First-principles data

- aqueous-phase conversion of [WF₆(OH)]⁻ to [WOF₆]²⁻ with release of H⁺: LC-ωPBE-D3(BJ)/SMD//B3LYP-D4 with no outer waters and a literature proton hydration energy (remark: the same calculation in ωB97M-V/SMD missed its lab check; the method's mean absolute error on like measurements is 4.1 log units) acid dissociation exponent at 25 °C -5.8
- aqueous equilibrium [Hf(H2O)8]⁴⁺ ⇌ [Hf(OH)(H2O)7]³⁺ + H⁺: ωB97M-V/SMD//B3LYP-D4 with no outer waters and a literature proton hydration energy (remark: this method missed its lab check; the method's mean absolute error on like measurements is 4.1 log units) acid dissociation exponent at 25 °C -8.4, standard molar Gibbs energy of reaction at 25 °C -48.2 kJ/mol
- ionization equilibrium [As(OH)₂(H₂O)]⁺ ⇌ H⁺ + [As(OH)₃] in aqueous media: ωB97M-V/C-PCM//B3LYP-D4 with no outer waters and a literature proton hydration energy (remark: the same calculation in ωB97M-V/SMD missed its lab check) acid dissociation exponent at 25 °C -16.2
- the aqueous equilibrium [MoO2(C6H5O2)(OH)(H2O)] ⇌ [MoO2(C6H4O2)(OH)(H2O)]⁻ + H⁺, ligand, in any protonation state: catecholate: r²SCAN-D4/SMD//B3LYP-D4 with no outer waters and a literature proton hydration energy (remark: the same calculation in ωB97M-V/SMD missed its lab check; the method's mean absolute error on like measurements is 4.0 log units) acid dissociation exponent at 25 °C -1.7
- aqueous-phase deprotonation [In(C₃H₃O₄)(H₂O)₅]²⁺ → [In(C₃H₂O₄)(H₂O)₄]⁺ + H⁺ + H₂O, ligand, in any protonation state: malonate: r²SCAN-D4/SMD//B3LYP-D4 with no outer waters and a literature proton hydration energy (remark: the same calculation in ωB97M-V/SMD missed its lab check; the method's mean absolute error on like measurements is 4.0 log units) acid dissociation exponent at 25 °C -0.5
- dissociation of aqueous [WO(OH)₂(H₂O)₃]²⁺ into [WO₂(OH)(H₂O)₃]⁺ and H⁺: r²SCAN-D4/SMD//B3LYP-D4 with 12 explicit outer waters (remark: the same calculation in ωB97M-V/SMD missed its lab check; the method's mean absolute error on like measurements is 2.6 log units) acid dissociation exponent at 25 °C -6.1
- acid–base equilibrium C₄H₃O₄⁻ ⇌ H⁺ + C₄H₂O₄²⁻ in aqueous medium, ligand, in any protonation state: maleate: r²SCAN-D4/SMD//B3LYP-D4 with 12 explicit outer waters (remark: the method's mean absolute error on like measurements is 2.0 log units) acid dissociation exponent at 25 °C 3.6
- dissociation of aqueous [MoO₂(C₄H₅O₆)(OH)(H₂O)] into H⁺ and [MoO₂(C₄H₄O₆)(OH)(H₂O)]⁻, ligand, in any protonation state: L-tartrate: r²SCAN-D4/SMD//B3LYP-D4 with no outer waters and a literature proton hydration energy (remark: the same calculation in ωB97M-V/SMD missed its lab check; the method's mean absolute error on like measurements is 4.0 log units) acid dissociation exponent at 25 °C -3.0
- the aqueous equilibrium [Mo(OH)4(H2O)2] ⇌ [Mo(OH)5(H2O)]⁻ + H⁺: PBE0-D3(BJ)/SMD//B3LYP-D4 with no outer waters and a literature proton hydration energy (remark: the same calculation in ωB97M-V/SMD missed its lab check; the method's mean absolute error on like measurements is 4.1 log units) acid dissociation exponent at 25 °C 10.9
- [Pb(OH)₂(H₂O)₂] = [Pb(OH)₃]⁻ + H₂O + H⁺ in water: r²SCAN-D4/SMD//B3LYP-D4 with 12 explicit outer waters (remark: the same calculation in ωB97M-V/SMD missed its lab check; the method's mean absolute error on like measurements is 2.6 log units) acid dissociation exponent at 25 °C 9.6
- dissociation of aqueous [Co(C₂H₈N₂)(H₂O)₄]²⁺ into [Co(C₂H₈N₂)(OH)(H₂O)₃]⁺ and H⁺, ligand, in any protonation state: ethylenediamine: ωB97M-V/SMD//B3LYP-D4 with 12 explicit outer waters (remark: this method missed its lab check; the method's mean absolute error on like measurements is 1.6 log units) acid dissociation exponent at 25 °C 9.7, standard molar Gibbs energy of reaction at 25 °C 55.1 kJ/mol
- the aqueous equilibrium [ZnF2(H2O)4] ⇌ [ZnF2(OH)(H2O)]⁻ + 2 H2O + H⁺: r²SCAN-D4/SMD//B3LYP-D4 with 12 explicit outer waters (remark: the same calculation in ωB97M-V/SMD missed its lab check; the method's mean absolute error on like measurements is 2.6 log units) acid dissociation exponent at 25 °C 9.3
- aqueous deprotonation with ligand loss [Cu(CH₂N₅)(H₂O)₅]⁺ → [Cu(CH₂N₅)(OH)(H₂O)₃] + H₂O + H⁺, ligand, in any protonation state: 5-aminotetrazolate: r²SCAN-D4/SMD//B3LYP-D4 with 12 explicit outer waters (remark: the same calculation in ωB97M-V/SMD missed its lab check; the method's mean absolute error on like measurements is 2.6 log units; a structure keeps a stray imaginary mode) acid dissociation exponent at 25 °C 5.0
- aqueous-phase deprotonation [Mn(NH₃)₃(H₂O)₃]²⁺ → [Mn(NH₃)₃(OH)(H₂O)]⁺ + H⁺ + H₂O: ωB97M-V/SMD//B3LYP-D4 with 12 explicit outer waters (remark: this method missed its lab check; the method's mean absolute error on like measurements is 1.6 log units) acid dissociation exponent at 25 °C 10.6, standard molar Gibbs energy of reaction at 25 °C 60.7 kJ/mol
- dissociation of aqueous [VO(H₂O)₅]²⁺ into [VO(OH)(H₂O)₄]⁺ and H⁺: ωB97M-V/C-PCM//B3LYP-D4 with no outer waters and a literature proton hydration energy (remark: the same calculation in ωB97M-V/SMD missed its lab check) acid dissociation exponent at 25 °C -4.8
- dissociation of aqueous [ReO₃Cl(H₂O)₂] into H⁺ and [ReO₃Cl(OH)(H₂O)]⁻: DLPNO-CCSD(T)/CBS//B3LYP-D4 plus ωB97M-V/SMD solvation with no outer waters and a literature proton hydration energy (remark: the same calculation in ωB97M-V/SMD missed its lab check; the method's mean absolute error on like measurements is 4.4 log units) acid dissociation exponent at 25 °C 1.9
- dissociation of aqueous [Fe(C₃H₄N₂)(H₂O)₅]²⁺ into [Fe(C₃H₄N₂)(OH)(H₂O)₄]⁺ and H⁺, ligand, in any protonation state: imidazole: ωB97M-V/SMD//B3LYP-D4 with 12 explicit outer waters (remark: this method missed its lab check; the method's mean absolute error on like measurements is 1.6 log units) acid dissociation exponent at 25 °C 9.4, standard molar Gibbs energy of reaction at 25 °C 53.8 kJ/mol
- [Ti(C₄H₄O₆)(OH)₂(H₂O)₂] = [Ti(C₄H₃O₆)(OH)₂(H₂O)]⁻ + H₂O + H⁺ in water, ligand, in any protonation state: L-tartrate: r²SCAN-D4/SMD//B3LYP-D4 with 12 explicit outer waters (remark: the same calculation in ωB97M-V/SMD missed its lab check; the method's mean absolute error on like measurements is 2.6 log units) acid dissociation exponent at 25 °C -0.7
- solution equilibrium C₄H₆O₅ ⇄ C₄H₅O₅⁻ + H⁺ (solvent: water), ligand, in any protonation state: L-malate: ωB97M-V/SMD//B3LYP-D4 with 12 explicit outer waters plus a DLPNO-CCSD(T) correction found without them (remark: the method's mean absolute error on like measurements is 1.0 log units) acid dissociation exponent at 25 °C 6.7
- ionization equilibrium [Mn(NO₃)(H₂O)₅]⁺ ⇌ H⁺ + [Mn(NO₃)(OH)(H₂O)₄] in aqueous media, ligand, in any protonation state: nitrate: PBE0-D3(BJ)/SMD//B3LYP-D4 with 12 explicit outer waters (remark: the same calculation in ωB97M-V/SMD missed its lab check; the method's mean absolute error on like measurements is 2.2 log units) acid dissociation exponent at 25 °C 5.5
- dissociation of aqueous [NbO(O₂)(OH)(H₂O)₃] into H⁺ and [NbO(O₂)(OH)₂(H₂O)₂]⁻, ligand, in any protonation state: peroxide: PBE0-D3(BJ)/SMD//B3LYP-D4 with no outer waters and a literature proton hydration energy (remark: the same calculation in ωB97M-V/SMD missed its lab check; the method's mean absolute error on like measurements is 4.1 log units) acid dissociation exponent at 25 °C 6.0
- dissociation of aqueous [TiF(OH)₃(H₂O)₂] into H⁺ and [TiF(OH)₄(H₂O)]⁻: PBE0-D3(BJ)/SMD//B3LYP-D4 with 12 explicit outer waters (remark: the same calculation in ωB97M-V/SMD missed its lab check; the method's mean absolute error on like measurements is 2.2 log units) acid dissociation exponent at 25 °C 5.1
- ionization equilibrium [Ni(HSO₄)(H₂O)₅]⁺ ⇌ H⁺ + [Ni(SO₄)(H₂O)₅] in aqueous media, ligand, in any protonation state: sulfate: PBE0-D3(BJ)/SMD//B3LYP-D4 with 12 explicit outer waters (remark: the same calculation in ωB97M-V/SMD missed its lab check; the method's mean absolute error on like measurements is 2.2 log units) acid dissociation exponent at 25 °C -1.8
- the aqueous equilibrium [SnF2(OH)2(H2O)2] ⇌ [SnF2(OH)3(H2O)]⁻ + H⁺: r²SCAN-D4/SMD//B3LYP-D4 with 12 explicit outer waters (remark: the same calculation in ωB97M-V/SMD missed its lab check; the method's mean absolute error on like measurements is 2.6 log units) acid dissociation exponent at 25 °C 3.5